Calculated properties

Crystal & Symmetry & System & Theory & Remark & Result \\
\hline
Pt3Ag2 & - & (0001)-oriented film, around 12 Å in thickness & r2SCAN-L & - & N(E) within ~0.2 eV of EF 0.561 states/eV per atom \\
PbSn4S5 (100) surface & I4 & d_slab = 9.1 Å & HSE06 & - & electron affinity 3.26 eV \\
Pd2B & Pnnm & W substituting for Pd, 1 in 16 & GAM & - & N(E) within ~0.4 eV of EF 0.340 states/eV per atom \\
MgLaRhSi2 (100) surface & I-4m2 & d_slab = 8.2 Å & HISS & - & workfunction 3.46 eV \\
CeScSb & I4/mmm & (001) surface, 8.1 Å film & r2SCAN & - & N(E) within ~0.2 eV of EF 1.400 states/eV per atom; electron spin polarization in an energy window around EF 82.87 %; maximum atom-resolved spin moment 1.393 μ_B \\
CoPtCu (110) surface & P4mm & d_slab = 3.8 Å & r2SCAN+rVV10 & - & magnetic moment per atom 0.78 μ_B/atom \\
FeCo3Pt4Ni6 & Pm & - & MACE-MPA-0 (machine-learned potential) & - & transverse sound velocity vt of the polycrystalline aggregate 2.674 km s⁻¹; ΘD (elastic) 380.7 K \\
Hf5C4N & I4/m & - & PET-OMat-S (machine-learned potential) & - & c44 166.8 GPa; Hill-averaged Poisson ratio 0.203; polycrystalline longitudinal sound velocity 6.133 km s⁻¹; transverse sound velocity vt of the polycrystalline aggregate 3.746 km s⁻¹; ΘD (elastic) 532.6 K \\
La3Cu2Zn & P4/mmm & - & r2SCAN & - & N(E) within ~0.2 eV of EF 0.878 states/eV per atom \\
Hf2WTiC4 (11-20) surface & R3m & d_slab = 4.7 Å & HSE06 & doubtful: it includes the strain energy of another functional's geometry & surface formation energy 3.69 J/m^2 \\
ordered Sn0.25Ge0.75Se0.75Te0.25 (010) surface & Cm & d_slab = 10.1 Å & HSE06 & - & calculated band gap Eg 1.19 eV \\
barium indate & C2/m & point defect K_Ba, doped with 12.5% potassium & HSE06 & - & length of lattice vector a 11.87 angstrom; b 4.307 angstrom; lattice constant c 6.356 angstrom; per-atom volume change ΔV/V0 -0.943 % \\
yttrium monoxide & R-3m & neutral point defect V_Y (14-fold site), 28-atom host supercell, Y-rich regime & PBEsol & - & defect formation enthalpy ΔHf 2.93 eV \\
CaPd4Al6 & P-6m2 & neutral Pd vacancy (9-fold site), 33-atom cell, from the pure elements & TM & doubtful: it includes the strain energy of another functional's geometry & defect formation enthalpy ΔHf 2.39 eV \\
Zr2Sn3S7Se3 & Cm & nanosheet, layer number N = 1 & rVV10 & - & E_vac − E_VBM 6.35 eV \\
ZrTiN & Pmmn & point defect Hf_Zr, doped with 12.5% hafnium & rev-vdW-DF2 & - & N(E) within ~0.4 eV of EF 0.706 states/eV per atom \\
Ge11Si & R3 & neutral point defect V_Ge (site 4 of 7), 48-atom host supercell, Si-rich regime & HSE06 & doubtful: it includes the strain energy of another functional's geometry & defect formation enthalpy ΔHf 3.24 eV \\
SrMgPdAg & R3m & Cu substituting for Pd, 1 in 8 & HSE06 & - & substitution energy E_sub 1.39 eV \\
Y3Zn2Ga & P4/mmm & neutral point defect O_i, 24-atom simulation cell & PBEsol & - & N(E) within ~0.4 eV of EF 0.692 states/eV per atom \\
CaMg3Zn (010) surface & P2_1/m & d_slab = 8.5 Å & HSE06 & doubtful & N(E) within ~0.2 eV of EF 0.374 states/eV per atom \\
Ag6Cu & R-3m & - & PBEsol & - & lowest optical phonon frequency at Γ (imaginary shown as negative) 34.69 cm^-1 \\
TiTaNi2Al3Si & Pmm2 & - & r2SCAN & - & mean atomic volume 14.1 Å³/atom \\
Co2Pt3NiAu2 & P-1 & - & HSE12 & - & calculated band gap Eg 0.00 eV \\
TbAg2Si2 & I4/mmm & - & mBEEF & - & N(E) within ~0.2 eV of EF 1.021 states/eV per atom; electron spin polarization in an energy window around EF -78.39 %; maximum atom-resolved spin moment 5.711 μ_B \\